Calculations on substitutional Ag in Ru (P63/mmc) with r2SCAN yield a Bader charge on Ag of -0.11 e, a magnetic moment on the Ag atom of 0.0 μB, a V_rel of 3.0 Å^3 and a closest Ag-Ru contact of 2.69 angstrom.
Calculations on the process e⁻ + TaF4(NH2) → TaF4 + NH2⁻ (dissociative attachment, gas phase) with ωB97M-V//ωB97X-D3(BJ) (remark: not checked against measurements) yield a thermodynamic energy threshold E_thr at 0 K of 3.54 eV.
Calculations on the gas-phase reaction GaCl3(NH2Me) → GaCl3 + MeNH2 with ωB97M-V//PBE0-D3(BJ) (remark: this method missed its lab check) yield a ΔH_diss(298 K) of the bond of 146.0 kJ mol⁻¹, a Gibbs free energy of reaction at 298 K and 1 bar of 100 kJ mol⁻¹, a Gibbs free energy of reaction at 500 K and 1 bar of 68 kJ mol⁻¹ and a Gibbs free energy of reaction at 700 K and 1 bar of 36 kJ mol⁻¹.
With PBEsol, we obtain for interstitial N in a stack of monoclinic HfO2(010) between Mo(110) electrodes (1.4 Å from the electrode's outer plane at interface 1, 9.4×10¹³ per cm²) (remark: one site in one model; only its sign was checked against measurements) a change in electron barrier height, ΔΦB,n (positive = higher EWF) of 0.08 eV.
With DD-r2SCAN, we obtain for an O self-interstitial in monoclinic ZrO2 (P21/c) (lowest-energy structure taken separately for each charge) (remark: not checked against measurements) a (-2/0) level relative to the valence band maximum of 2.81 eV, a pressure dependence of the (0/-2) level above EV, d(ET − EV)/dP of -1 meV/GPa and a ∂(E_CBM − ε(0/-2))/∂P of 3 meV/GPa.
Calculations on the gas-phase reaction FeCpCl(CO)2 → FeCpCl(CO) + CO with a collision-limit estimate on PBE0-D3(BJ) (remark: not checked against measurements; a ground state's spin is unsure) yield a log10 of an upper bound on the high-pressure rate constant in s⁻¹ at 200 °C of 8.6, a log10 of an upper bound on the high-pressure rate constant in s⁻¹ at 300 °C of 10.5 and a log10 of an upper bound on the high-pressure rate constant in s⁻¹ at 400 °C of 11.7.
Calculations on the aqueous oxidation of the Si-Si bond of Si(OSiH3)(SiH3)2-SiH3 (a cluster model of silicon under its native oxide) by H2O2 (stepwise oxidation mechanism, 3 additional explicit waters, etchant concentration 1 mol/L) with ωB97M-V/SMD//B3LYP-D4 (remark: this method missed its lab check) yield a reactant complex (RC) electronic energy relative to infinitely separated reactants of -29.2 kJ mol⁻¹, an electronic energy of the first transition state (Si–O bond formation with 2 hydrogen transfers) with respect to the isolated reactants of 24.0 kJ mol⁻¹, an electronic energy of the intermediate adduct with respect to the isolated reactants of 22.5 kJ mol⁻¹, an electronic energy of the second transition state relative to the separated reactants (Si-O forms, Si-Si breaks, O-O breaks and H transfer) of 50.6 kJ/mol and a ΔEel(separated reactants → product complex) of -552.0 kJ mol⁻¹.
With r2SCAN, we obtain for an O atom (neighbours Ga at 1.80 Å (which has 3 O), Ga at 1.85 Å (3 O), Zn at 2.03 Å (4 O); 2.58 Å from the defect) at an O vacancy holding one H (charge -1; as H on metal; the missing O was bonded to 1 Ga and 3 Zn; nearest metals Ga at 1.8 Å, Zn at 1.9 Å, Zn at 2.2 Å, Zn at 2.6 Å and Zn at 3.3 Å) in a-In–Ga–Zn–O with cation ratio In:Ga:Zn = 1:3:6 (remark: not checked against measurements; a learned potential made the glass; metals trap two of the electrons, and in HSE06 such forms are almost never as stable as charge +1; without the cell's charged background, about 0.2 eV higher per unit of positive charge; with the core hole its sign may differ) an O 1s BE shift (initial state only) vs. mean O BE of the defect-free film of 0.15 eV and an initial-state ΔBE(O 1s) vs. the same atom without the defect of 0.34 eV.